Computed values

crystal  space group  case  functional  remark  result
Ni6CuIn5  P-6m2  Cd substituting for In (site 2 of 4), 1 in 15  HSE06  -  mean density of states in a window of roughly ±0.4 eV centred on E_F 0.322 states/eV per atom
tetragonal intermetallic MnCo₂Al  No. 123  neutral Co-on-Al antisite defect, 32-atom supercell  HSEsol  doubtful: the cells may be in different spin or electronic states, so their differences needn't come from the stated change  mean density of states in a window of roughly ±0.4 eV centred on E_F 0.298 states/eV per atom; spin polarization around the Fermi energy -5.97 %; net magnetic moment of the simulation cell (spin only) 51.74 Bohr magnetons; max. atomic spin moment m_s 3.594 Bohr magnetons
antiperovskite GaCr₃N  No. 221  P-on-N substitution, 1 out of 8  LDA  -  mean density of states in a window of roughly ±0.4 eV centred on E_F 1.124 states/eV per atom
hexagonal YCuSi (yttrium copper silicide)  No. 187  -  BEEF-vdW  -  mean density of states in a window of roughly ±0.4 eV centred on E_F 0.609 states/eV per atom
orthorhombic intermetallic TiWMoAl₉  No. 42  neutral Al monovacancy (next to 8 Al, 2 Mo and 2 W), 36-atom supercell  PBEsol  -  mean density of states in a window of roughly ±0.4 eV centred on E_F 0.287 states/eV per atom
trigonal intermetallic Zr₆RuBi₂  No. 157  Nb-on-Zr substitution (14-fold site), 1 out of 18  HSE06  -  mean density of states in a window of roughly ±0.4 eV centred on E_F 0.632 states/eV per atom
tetragonal RbMnSe₂ (rubidium manganese selenide)  No. 119  neutral Mn monovacancy, 36-atom supercell  r²SCAN  -  mean density of states in a window of roughly ±0.4 eV centred on E_F 0.469 states/eV per atom; spin polarization around the Fermi energy 97.80 %; net magnetic moment of the simulation cell (spin only) 29 Bohr magnetons; max. atomic spin moment m_s 4.168 Bohr magnetons
HfNiZn11  P-1  neutral Zn vacancy (next to 2 Ni and 8 Zn), 26-atom cell  HISS  -  mean density of states in a window of roughly ±0.4 eV centred on E_F 0.269 states/eV per atom
cubic intermetallic YbNi₄Au  No. 216  neutral Yb monovacancy, 24-atom supercell  AM05  4f moments left out  mean density of states in a window of roughly ±0.4 eV centred on E_F 1.490 states/eV per atom; max. atomic spin moment m_s 0.000 Bohr magnetons
Ta3Nb5N8  P-6m2  Mo substituting for Ta (site 1 of 2), 16.7% Mo  BEEF-vdW  -  mean density of states in a window of roughly ±0.4 eV centred on E_F 0.235 states/eV per atom
orthorhombic Y₂FeIr₄P₃ (yttrium iron iridium phosphide)  No. 21  Ru-on-Ir substitution (site 2 of 3), 1 out of 12  vdW-DF-cx  -  mean density of states in a window of roughly ±0.4 eV centred on E_F 0.385 states/eV per atom; spin polarization around the Fermi energy 2.27 %; net magnetic moment of the simulation cell (spin only) 7.121 Bohr magnetons; max. atomic spin moment m_s 2.290 Bohr magnetons
trigonal intermetallic Mg₃Y₃RhPd₂  No. 157  -  HISS  -  mean density of states in a window of roughly ±0.4 eV centred on E_F 0.556 states/eV per atom